Within r2SCAN, Au17 Ba2 in R-3m is found to have a density of 15.51 g/cm³, an energy above competing phases of -2 meV/atom, a cohesive energy of 3.56 eV/atom and a states at Fermi level of 0.18 per eV per atom.
Within r2SCAN, Ag1 O2 Sc1 in R-3m is found to have a density of 6.12 g/cm³ and a cohesive energy of 5.53 eV/atom.
Within r2SCAN+rVV10, beta-Ga2Se3 in Cc is found to have a density of 5.07 g/cm³, an energy above competing phases of -24 meV/atom and a cohesive energy of 3.51 eV/atom. In the lab, Ga2Se3 (phase not stated) shows a cohesive energy of 3.37 eV per atom (heats of formation).
Within r2SCAN, Al2 O5 V1 in Cmcm is found to have a density of 3.83 g/cm³, an energy above competing phases of 50 meV/atom and a cohesive energy of 6.26 eV/atom.